Q: What does DFT (PBEsol) give for AuCu₂Sn [Amm2, orthorhombic]?
A: The density of states within about 0.4 eV of the Fermi level is 0.277 states/eV per atom.

Task: estimate the hybrid DFT (HSE06) result for the Zr₂BN(0 0 1) surface [Cmcm, orthorhombic] (6.4 Å thick film).
Answer: work function 3.32 eV

Task: estimate the DFT (r2SCAN) result for S substituting for O (next to 3 Lu) in La2LuScO6 [P-6m2] (1 in 24).
Answer: theoretical widest gap near the Fermi level 3.055 eV and theoretical gap between filled and empty levels 3.055 eV

Q: What does hybrid DFT (HSE06) give for CaNbGe [I4/mmm, tetragonal]?
A: The density of states within about 0.4 eV of the Fermi level is 0.509 states/eV per atom.

Task: estimate the hybrid DFT (HSE06) result for the B₄P₂AsSb(0 1 0) surface [Cm, monoclinic] (6.7 Å thick film).
Answer: theoretical smallest direct gap 1.539 eV

Q: What does DFT (PBEsol) give for a Cd_{Al} center (next to 6 Al, 4 Ni and 4 Ru) in RuRhNiAl₃ [P4mm, tetragonal] (1 out of 12)?
A: The density of states within about 0.4 eV of the Fermi level is 0.365 states/eV per atom.

Task: estimate the r2SCAN+rVV10 result for HFeO₂ [P1, triclinic].
Answer: lattice constant a 3.081 Å, lattice constant b 3.814 Å and lattice constant c 6.384 Å

Task: estimate the DFT (r2SCAN) result for the D019 WIr₃(101̄0) surface [P6₃/mmc, hexagonal] (9.5 Å thick film).
Answer: theoretical band gap 0.00 eV

Task: estimate the HSEsol result for SrNiGe₂ [Cmmm, orthorhombic].
Answer: theoretical band gap 0.00 eV

Task: estimate the hybrid DFT (HSE06) result for a neutral Vac_{Se} center (site 3 of 6) in CdHg₂Zn₃Se₆ [Pmm2, orthorhombic] (24-atom cell, μ_i = μ_i(pure element)) (remark: doubtful: it includes the strain energy of another functional's geometry).
Answer: formation energy 1.81 eV

Q: What does DFT (r2SCAN) give for TiCrN [P4/nmm, tetragonal]?
A: The density of states within about 0.2 eV of the Fermi level is 0.587 states/eV per atom.

Task: estimate the hybrid DFT (HSE06) result for Cs₄Na₄Tl₄Bi₃Sb [R3m, rhombohedral] (remark: doubtful: the result may have an error that comes from the set-up or the analysis).
Answer: mean electron effective mass 0.32 m_e

Q: What does DFT (PBEsol) give for the Co₂Cu₅(0 0 1) surface [C2/m, monoclinic] (7.6 Å thick film)?
A: The surface energy is 3.04 J/m2.

Q: What does PBEsol+D3(BJ) give for a P_{O} center (site 2 of 3) in BaSn₂O₃ [Pca2₁, orthorhombic] (1 out of 12) (remark: doubtful: it includes the strain energy of another functional's geometry)?
A: The substitution energy is 4.73 eV.

Q: What does DFT (r2SCAN) give for Sb₂Ga₂O₄SeS [I4mm, tetragonal]?
A: The volume is 16.0 Å³/atom.

Q: What does DFT (PBEsol) give for ordered Hg₀.₂Zn₀.₈S₀.₈Se₀.₂ [Imm2, orthorhombic]?
A: The mean electron effective mass is 0.12 m_e.